Computed values

* ScS (P63/mmc): DFT-r2SCAN average DOS within approximately ±0.2 eV of the Fermi level 0.539 states/eV per atom, Fermi-surface average of v<sub>F</sub> 4.325 10⁵ m/s
* La2RuSi (R3m), (11-20) surface, 6.3 Å film: DFT-PBEsol vacuum work function 3.09 eV
* Ca3PdZn8 (C2/m), (100) surface, 13.1 Å film: DFT-HSE06 calculated VBM–CBM gap 0.00 eV
* Li3PrSb2 (P-3m1, no. 164): HSE03 magnetic moment per atom 0.35 μ_B/atom
* tetragonal Hf<sub>5</sub>ScRu<sub>4</sub>Ni<sub>2</sub> (I4/mmm, no. 139): DFT-r2SCAN average DOS within approximately ±0.4 eV of the Fermi level 0.578 states/eV per atom, max. Γ phonon freq. (computed cell) 280.4 1/cm, formation energy referenced to the P4/mmm phases of Sc<sub>3</sub>Ru<sub>2</sub>Ni and Hf<sub>3</sub>Ru<sub>2</sub>Ni -14.90 meV/atom
* tetragonal SrMg<sub>2</sub>AuGa (I4mm, no. 107), neutral vacancy on the Ga sublattice (VGa), relative to the pure elements, supercell of 25 atoms: DFT-HSE06 (remark: doubtful: it includes the strain energy of another functional's geometry) formation energy 0.77 eV
* tetragonal CaYIn<sub>6</sub> (P4/mmm, no. 123), La atom occupying an Y lattice site (LaY), sublattice concentration 1/4: DFT-r2SCAN average DOS within approximately ±0.4 eV of the Fermi level 0.447 states/eV per atom
* Au3InSbBi (P21/m): AM05 average DOS within approximately ±0.4 eV of the Fermi level 0.418 states/eV per atom